First-principles data

rev-vdW-DF2 predicts that the reaction Ru(Me-amd)2(CO)2* → Ru(CH3NC(CH3)NCH2)(Me-amd)(CO)2* + H* on Al-terminated RuAl(100) (Me-amd: N,N'-dimethylacetamidinate) (remark: this method puts whole depositions too far uphill) has a reaction energy relative to isolated adsorbed species, without coadsorbate interactions of -1.89 eV. rev-vdW-DF2 gives the elementary step CHCHCH* + * → CHCHC* + H* on C54-TiSi2(111) with Si termination (remark: not checked against measurements) a reaction energy relative to isolated adsorbed species, without coadsorbate interactions of 0.38 eV. rev-vdW-DF2 predicts that the dissociation of adsorbed CH2C(O)CHCHCHCH into adsorbed CHCHCHCHC(CH)O and H on Ir(211) (remark: not checked against measurements) has a reaction energy relative to isolated adsorbed species, without coadsorbate interactions of -0.31 eV. RPBE//rev-vdW-DF2 gives the dissociation of adsorbed CCHCHCHCCHCH2CO into adsorbed CCHCHCHCCCH2CO and H on Rh(211) (remark: not checked against measurements) a reaction energy relative to isolated adsorbed species, without coadsorbate interactions of -0.02 eV.